Calculated properties

ordered Hf0.6Zr0.4S2, isolated sheet, uniaxially strained by +1.5% along a shortest lattice vector, transverse dimensions unchanged; DFT-PBEsol (remark: doubtful); electron effective mass 0.49 m0
HgCs2F4 (I4/mmm), (001) biaxial strain, ε = +3%; B3LYP; calculated band-gap energy 4.4 eV
ordered W0.5Mo0.5S2 (P-3m1); DFT-PBE; direction-averaged hole mass mh (harmonic mean) 0.758 m0
Y2Sc2InN5 (R3m); DFT-PBEsol; electron effective mass 0.34 m0